formula & symmetry & case & method & remark & result \\
\hline
NaMnGe2O6 & C2/c & N substituting for O (4-fold site), 4.17% N & HSE06 & - & calculated widest gap in the density of states around E$_{F}$ 2.433 eV; calculated HOMO-LUMO energy gap ΔE$_{HL}$ 2.433 eV; total spin moment per cell 15 μ_B; largest local spin magnetic moment μ$_{spin}$ 3.549 μ_B \\
SrAl2As2 & R-3m & Ge substituting for Al, 1 in 14 & PBEsol & doubtful & total spin moment per cell 0.292 μ_B; largest local spin magnetic moment μ$_{spin}$ 0.024 μ_B \\
Cd$_{2}$MgS$_{2}$Se & Imm2 & As substitutional on Se, substitution level 1/5 & r2SCAN & - & total spin moment per cell 1 μ_B; largest local spin magnetic moment μ$_{spin}$ 0.366 μ_B \\
zinc aluminum sulfide ZnAl$_{5}$S$_{8}$ & I$\bar{4}$m2 & neutral Zn-on-S antisite defect (next to 3 Al and 1 Zn), supercell of 28 atoms & HSE06 & - & density of states within about 0.4 eV of the Fermi energy 0.145 states/eV per atom \\
CaThI6 & C2/m & sheet, 1 layer & HISS+SOC & - & calculated energy gap 3.86 eV \\
pyrite-type PbO2 & Pa-3 & Zn substituting for Pb, 12.5% Zn & r2SCAN+rVV10 & - & calculated HOMO-LUMO energy gap ΔE$_{HL}$ 0.000 eV \\
Ti-Pt-Cu-Al compound Ti$_{2}$PtCuAl$_{2}$ & P$\bar{6}$m2 & Mn substitutional on Ti, substitution level 1/16 & r2SCAN+rVV10 & doubtful: the cells may be in different spin or electronic states, so their differences needn't come from the stated change & density of states within about 0.4 eV of the Fermi energy 0.587 states/eV per atom; spin polarization ratio near the Fermi energy -4.70 %; total spin moment per cell 3.545 μ_B \\
NiSi2 & - & (311) film, about 15 Å thick & HISS & - & calculated energy gap 0.00 eV \\
double perovskite UMgBa$_{2}$O$_{6}$ & - & K substitutional on Ba, substitution level 1/8 & HSE06 & doubtful: it includes the strain energy of another functional's geometry & energy of substitution 5.15 eV \\
nickel silver copper oxide NiAg$_{2}$CuO$_{4}$ & P2/m & Pt substitutional on Ni, substitution level 1/4 & PBEsol & - & density of states within about 0.4 eV of the Fermi energy 0.502 states/eV per atom; spin polarization ratio near the Fermi energy -14.96 %; total spin moment per cell 2.696 μ_B; largest local spin magnetic moment μ$_{spin}$ 0.453 μ_B \\
Pb$_{2}$ClF$_{5}$ & I4mm & - & LDA & doubtful: it includes the strain energy of another functional's geometry & mixing energy relative to PbF$_{3}$ and PbCl$_{3}$ in the Fm$\bar{3}$m structure -9.887 meV per atom \\
Ta-Rh-Al compound TaRhAl$_{2}$ & P4/mmm & - & r2SCAN+SOC & doubtful & average v$_{F}$ 5.321 10⁵ m/s \\
lead telluride PbTe$_{2}$ & I4/mcm & Br substitutional on Te, substitution level 1/16 & PBEsol & - & density of states within about 0.4 eV of the Fermi energy 0.241 states/eV per atom \\
Mo$_{5}$B$_{2}$As & I4/mcm & - & PBEsol+DMFT & - & largest local d moment surviving at long times in the paramagnet 0.122 μ_B; largest unscreened (instantaneous) d-shell local moment 1.748 μ_B; quasi-particle mass in units of the bare band mass 1.119 \\
benitoite-type BaSi$_{4}$O$_{9}$ & - & - & DSH & - & calculated widest gap in the density of states around E$_{F}$ 8.481 eV; calculated HOMO-LUMO energy gap ΔE$_{HL}$ 8.481 eV \\
cadmium mercury zinc selenide CdHgZnSe$_{3}$ & Cm & - & HSE06 & - & heat of formation -0.64 eV/atom \\